First-principles data

| compound | space group | functional | remark | bulk modulus B0 [GPa] | expt. |
|---|---|---|---|---|---|
| CrB-type SrSi | Cmcm | DFT (r2SCAN) | - | 47 | - |
| HfAsSb | P4/nmm | DFT (PBEsol) | - | 104 | - |
| ZrZnIn | P63/mmc | PET-OMAD-S (machine-learned potential) | doubtful: the cell is unstable against strain in DFT | 93 | - |
| θ-Al2O3 | C2/m | DFT (r2SCAN) | - | 207 | Al2O3 (phase not stated): bulk modulus 263 GPa |
| HfNbRuCu | Pmmm | DFT (PBEsol) | - | 196 | - |
| Ba2LuPO6 | Fm-3m | DFT (PBEsol) | - | 170 | - |
| TlHGeF6 | P1 | DFT (PBEsol) | - | 12 | - |
| CaY2AlO | P4/mmm | HSE12s | - | 79 | - |
| Ca4MgTe4S | Immm | SevenNet-l3i5+D3(BJ) (machine-learned potential) | - | 46 | - |
| Ba2NbSnO6 | Fm-3m | hybrid DFT (HSE06) | - | 142 | - |
| In2ScTi5Ag4 | I4/mmm | DFT (PBEsol) | - | 112 | - |
| Mg2NiAl3 | P63/mmc | EAM (force field) | - | 84 | - |
| MoPtO4 | I41md | MACE-MPA-0 (machine-learned potential) | - | 205 | - |
| InGaAl3Sb5 | Imm2 | PET-OMat-S (machine-learned potential) | - | 44 | - |
| Zr2AgGa | P4/mmm | SOGGA | - | 121 | - |
| LaYIr4 | F-43m | SevenNet-0 (machine-learned potential) | - | 179 | - |